Computed values

| Formula | Symmetry | Case | Method | Remark | Result |
|---|---|---|---|---|---|
| AlBa$_2$In$_5$Mn$_2$ | I4/mmm | - | PET-OMat-S (machine-learned potential) | not the ground state | V/N 26.3 Å3/atom |
| NbS2F2 | P-1 | sheet, 1 layer | LDA | - | theoretical VBM–CBM gap 1.78 eV |
| AlGa$_2$Mg$_2$S$_6$Se$_2$V | Cm | - | PBEsol | - | ΔE$_f$ -0.88 eV/atom |
| Al$_3$TaTi$_2$ | Cmmm | (0 1 0)-oriented surface, 17.8 Å thick layer | r2SCAN | - | vacuum work function 3.99 eV |
| RuSiTi | Pnma | (0 1 0)-oriented surface, 5.9 Å thick layer | HSE06 | - | DOS near E$_F$ (about ±0.2 eV) 0.491 states/eV per atom |
| HfMg$_3$N$_6$Ti$_2$ | C2/m | - | HSE12 | - | theoretical VBM–CBM gap 1.84 eV |
| Ag$_2$CdSe$_4$Sn | Pm | Cl$_\text{Se}$ (site 1 of 4), 25% Cl doping | HSE06 | - | theoretical energy gap between occupied and unoccupied states 0.000 eV |
| double perovskite InNbO$_6$Sr$_2$ | P2$_1$/c | (0 1 0)-oriented surface, 11.5 Å thick layer | r2SCAN+D3(BJ)-ATM | - | CBM depth below vacuum 2.75 eV |
| Al$_4$CoNi$_2$ | R-3m | Cu$_\text{Ni}$, 1 in every 8 substituted | HSE06 | - | DOS near E$_F$ (about ±0.4 eV) 0.195 states/eV per atom |
| Ga$_2$PSb | Cm | (0 1 0)-oriented surface, 8.2 Å thick layer | HSE06 | - | mean nearest-neighbour distance 2.419 Å; distance between the top and bottom atomic planes of the slab 6.968 Å; closest atom–atom distance 2.323 Å |
| PtRu$_5$ | P-6m2 | (11-20)-oriented surface, 4.1 Å thick layer | PBEsol | - | DOS near E$_F$ (about ±0.2 eV) 1.555 states/eV per atom |
| F$_6$Fr$_2$RhTl | Fm-3m | (1 1 0)-oriented surface, 13.1 Å thick layer | PBEsol | - | γ$_{surf}$ 0.26 J m-2 |
| AuNa$_2$O$_2$Rb | Pnnm | (1 0 0)-oriented surface, 11.2 Å thick layer | HISS+SOC | - | theoretical lowest direct bandgap 2.794 eV |
| CaINSr | R-3m | - | PET-OMat-S+D3(BJ) (machine-learned potential) | - | elastic tensor component C$_{44}$ 27.04 GPa; Poisson's ratio (Hill) 0.249; longitudinal sound velocity v$_l$ (polycrystalline) 4.419 km s⁻¹; transverse sound velocity v$_t$ of the polycrystalline aggregate 2.555 km s⁻¹; elastic-constant Debye temperature T$_D$ 292.0 K |
| Ti3Ta2NbRu6 | P-3m1 | neutral Ta-on-Ru antisite (next to 4 Ta and 4 Ti), 36-atom cell | HSE06 | - | DOS near E$_F$ (about ±0.4 eV) 0.427 states/eV per atom |
| CuC$_3$NH$_4$I | - | neutral V$_\text{H}$ (site 4 of 4) in a sheet, simulation box of 40 atoms | HSE06 | - | VBM depth below vacuum 5.31 eV |